{"compound": "monoclinic TaI₃Br", "space_group": "C2/m", "method": "r²SCAN+rVV10", "E_form [eV atom⁻¹]": -0.7}
{"compound": "orthorhombic HB₃O₅", "space_group": "Cmc2₁", "method": "DFT-PBE", "E_form [eV atom⁻¹]": -2.1}
{"compound": "yavapaiite-type BaMoP₂O₈", "method": "DFT-r2SCAN", "E_form [eV atom⁻¹]": -2.6}
{"compound": "hexagonal MoLu₆Sb₂", "space_group": "P6̄2m", "method": "DFT-PBE", "E_form [eV atom⁻¹]": -0.5}
{"compound": "orthorhombic SnMnAg₂S₄", "space_group": "Pmn2₁", "method": "DFT-r2SCAN", "E_form [eV atom⁻¹]": -0.5}
{"compound": "orthorhombic BiSrLi", "space_group": "Pnma", "method": "DFT-r2SCAN", "E_form [eV atom⁻¹]": -1.0}
{"compound": "orthorhombic Au₂YNa", "space_group": "Cmcm", "method": "DFT-PBE", "E_form [eV atom⁻¹]": -0.6}
{"compound": "cubic Be₃Pt", "space_group": "Pm3̄n", "method": "DFT-PBE", "E_form [eV atom⁻¹]": -0.4}
{"compound": "Rb2PdI6", "space_group": "Fm-3m", "method": "r²SCAN+rVV10", "E_form [eV atom⁻¹]": -0.9}
{"compound": "rhombohedral SnLa₂Br₂", "space_group": "R3̄m", "method": "r²SCAN+rVV10", "E_form [eV atom⁻¹]": -1.7}
{"compound": "tetragonal OsTl₂O₂Cl₄", "space_group": "I4/mmm", "method": "r²SCAN+rVV10", "E_form [eV atom⁻¹]": -1.0}
{"compound": "orthorhombic WVB", "space_group": "Cmcm", "method": "DFT-PBE", "E_form [eV atom⁻¹]": -0.5}
{"compound": "monoclinic MnK₄N₃", "space_group": "C2/m", "method": "DFT-r2SCAN", "E_form [eV atom⁻¹]": -0.3}
{"compound": "rhombohedral Sn₂Ca₂P₃", "space_group": "R3̄m", "method": "DFT-r2SCAN", "E_form [eV atom⁻¹]": -0.7}
{"compound": "triclinic V₃KO₆", "space_group": "P1", "method": "r²SCAN+U", "E_form [eV atom⁻¹]": -2.4}
{"compound": "tetragonal InGdSr₂Te₄", "space_group": "I4/mmm", "method": "DFT-r2SCAN", "E_form [eV atom⁻¹]": -1.5}
{"compound": "cubic SnCdNa₂", "space_group": "F4̄3m", "method": "DFT-r2SCAN", "E_form [eV atom⁻¹]": -0.3}
{"compound": "orthorhombic Mg₂TeS", "space_group": "Cmmm", "method": "DFT-PBE", "E_form [eV atom⁻¹]": -1.1}
{"compound": "orthorhombic Ni₃Rb₂Se₄", "space_group": "Fddd", "method": "DFT-HSE06", "E_form [eV atom⁻¹]": -0.9}
{"compound": "BaRuO2N", "space_group": "Imma", "method": "DFT-r2SCAN", "E_form [eV atom⁻¹]": -1.4}
{"compound": "Sr4Lu6O13", "space_group": "C2/m", "method": "r²SCANh", "E_form [eV atom⁻¹]": -3.5}
{"compound": "monoclinic Zr₂ScSi₃", "space_group": "P2₁/m", "method": "DFT-PBE", "E_form [eV atom⁻¹]": -0.9}
{"compound": "monoclinic Sc₂PdO₂S₂", "space_group": "C2/m", "method": "DFT-r2SCAN", "E_form [eV atom⁻¹]": -2.4}
{"compound": "tetragonal IrOsLaP", "space_group": "P4/nmm", "method": "DFT-r2SCAN", "E_form [eV atom⁻¹]": -0.5}